Computed values

tetragonal tungsten bronze Ba3Ta5O15 by DFT (r2SCAN) → mass per unit volume 8.13 g/cm^3, signed distance to the hull of all other phases (positive above) -5 meV per atom, atomisation energy per atom 7.11 eV per atom, Fermi-level density of states 0.10 per eV per atom
ScBO3 (space group C2/c) by DFT (r2SCAN) → mass per unit volume 3.64 g/cm^3, atomisation energy per atom 7.00 eV per atom [measured: ScBO3 (calcite type, R-3c): density = 3.45 g/cm³]
Y23CuAl8O48 (space group P1) by DFT (r2SCAN) → mass per unit volume 4.95 g/cm^3, signed distance to the hull of all other phases (positive above) 31 meV per atom, atomisation energy per atom 6.92 eV per atom
Pt4Zn11Al (space group P-42m) by DFT (r2SCAN) → mass per unit volume 11.33 g/cm^3, signed distance to the hull of all other phases (positive above) 16 meV per atom, atomisation energy per atom 3.13 eV per atom, Fermi-level density of states 0.19 per eV per atom
Ba1 O9 Si4 (space group P-6c2, no. 188) by DFT (r2SCAN) → mass per unit volume 3.80 g/cm^3, signed distance to the hull of all other phases (positive above) 9 meV per atom, atomisation energy per atom 6.41 eV per atom
In3 Rh3 Sn1 (space group P2_1/m, no. 11) by DFT (r2SCAN) → mass per unit volume 9.98 g/cm^3, signed distance to the hull of all other phases (positive above) 4 meV per atom, atomisation energy per atom 4.32 eV per atom, Fermi-level density of states 0.28 per eV per atom
Ca2 H1 N2 O2 Y3 (space group I4/mmm, no. 139) by r²SCAN+rVV10 → mass per unit volume 4.75 g/cm^3, atomisation energy per atom 5.63 eV per atom, Fermi-level density of states 0.274 per eV per atom
ordered Ga0.5Al0.5As (space group Pna2_1, no. 33) by r²SCAN+rVV10 → mass per unit volume 4.52 g/cm^3, signed distance to the hull of all other phases (positive above) 13 meV per atom, atomisation energy per atom 3.74 eV per atom
Na2LiSi2B6 (space group P-3m1) by DFT (r2SCAN) → mass per unit volume 2.01 g/cm^3, signed distance to the hull of all other phases (positive above) 38 meV per atom, atomisation energy per atom 4.71 eV per atom
Co2 Si1 Ti1 (space group P6_3/mmc, no. 194) by DFT (r2SCAN) → mass per unit volume 6.50 g/cm^3, signed distance to the hull of all other phases (positive above) 191 meV per atom, atomisation energy per atom 5.20 eV per atom, Fermi-level density of states 0.48 per eV per atom
RbScO2 (space group P212121) by DFT (r2SCAN) → mass per unit volume 3.58 g/cm^3, signed distance to the hull of all other phases (positive above) 24 meV per atom, atomisation energy per atom 5.52 eV per atom
Ac2 In1 O2 (space group I4/mmm, no. 139) by DFT (r2SCAN) → mass per unit volume 7.59 g/cm^3, signed distance to the hull of all other phases (positive above) -5 meV per atom, atomisation energy per atom 5.64 eV per atom
Mg3 O4 V1 (space group Pm-3m, no. 221) by r²SCAN+U → mass per unit volume 4.08 g/cm^3
B2 La1 O6 Sc1 (space group P2_1, no. 4) by DFT (r2SCAN) → mass per unit volume 4.53 g/cm^3, atomisation energy per atom 7.01 eV per atom
Br2 Ge2 S2 Zn1 (space group Pm, no. 6) by DFT (r2SCAN) → mass per unit volume 3.84 g/cm^3, signed distance to the hull of all other phases (positive above) 68 meV per atom, atomisation energy per atom 3.08 eV per atom
Li2CrO4 (space group R-3) by DFT (r2SCAN) → mass per unit volume 2.47 g/cm^3, signed distance to the hull of all other phases (positive above) -101 meV per atom, atomisation energy per atom 4.71 eV per atom [measured: density = 2.426 g/cm³ (phenacite structure)]